DFT results

When orthorhombic Al3P2As [Pmn21, No. 31] is calculated with r²SCAN+D3(BJ) (remark: doubtful), the electron effective mass is 0.33 m₀.
We ran rVV10 on MnSb2F12 [P-1] and found that its electron effective mass is 0.74 m₀.
When monoclinic ordered MoS1.25Te0.25Se0.5 [Pm, No. 6] is calculated with DFT-LDA (remark: doubtful), the electron effective mass is 0.80 m₀.
When a 2D sheet of orthorhombic BN (boron nitride) [Fmm2, No. 42] (2-layer) is calculated with rev-vdW-DF2, the electron effective mass is 0.45 m₀.
We ran r²SCAN+D3(BJ) on trigonal antimony(III) iodide (remark: doubtful) and found that its electron effective mass is 0.64 m₀.
We ran rSCAN on cubic Ta4Fe4BiSb3 [P-43m, No. 215] and found that its electron effective mass is 0.36 m₀.
When monoclinic ThSe3 (thorium triselenide) [P21/m, No. 11] is calculated with r²SCAN+D3(BJ), the electron effective mass is 0.44 m₀.
We ran mBJ on tetragonal SrPbZrHfO6 [I-4, No. 82] (remark: doubtful) and found that its electron effective mass is 0.57 m₀.
We ran GLLB-SC on Ga4Se3S [Cm] and found that its electron effective mass is 0.18 m₀.
We ran GGA-PBEsol on GeSiO4 [C2] and found that its electron effective mass is 0.64 m₀.
When a 2D sheet of monoclinic indium(II) selenide [C2/m, No. 12] (2-layer) is calculated with DFT-LDA, the electron effective mass is 0.32 m₀.
We ran PBE+D3(BJ) on orthorhombic Sb2SeSI2 [Pmc21, No. 26] and found that its electron effective mass is 0.33 m₀.
We ran r2SCAN meta-GGA on Na2BiSbO4 [C2] and found that its electron effective mass is 0.43 m₀.
When rhombohedral ScAlO3 (scandium orthoaluminate) [R3c, No. 161] is calculated with GGA-PBE (remark: doubtful), the electron effective mass is 2.80 m₀.
We ran GGA-PBEsol on triclinic ordered Ba0.5Sr0.5CdAs2O7 [P1, No. 1] and found that its electron effective mass is 0.37 m₀.
When rock-salt magnesium monosulfide [Fm-3m, No. 225] is calculated with DFT-LDA, the electron effective mass is 0.32 m₀.
When monoclinic Cs2SnBrCl2I3 [Cm, No. 8] is calculated with GGA-PBE, the electron effective mass is 0.39 m₀.
We ran r²SCAN+rVV10 on orthorhombic ordered Mg0.25Cd0.5Zn0.25O [Amm2, No. 38] and found that its electron effective mass is 0.20 m₀.
We ran SCAN on monoclinic NaH4PO5 [P21/m, No. 11] and found that its electron effective mass is 0.51 m₀.
When monoclinic ordered MgSi0.5Ge0.5O3 [Cm, No. 8] is calculated with mBJ, the electron effective mass is 0.47 m₀.
When matlockite-type BaFCl [P4/nmm] is calculated with WC, the electron effective mass is 0.57 m₀.
We ran GGA-PBEsol on monoclinic Sn2GeN4 [P21/m, No. 11] and found that its electron effective mass is 0.13 m₀.
When monoclinic ordered W0.75Mo0.25S1.5Se0.5 [Cm, No. 8] is calculated with optB88-vdW, the electron effective mass is 0.59 m₀.
When 1T-HfS2 [P-3m1] is calculated with GLLB-SC, the electron effective mass is 0.66 m₀.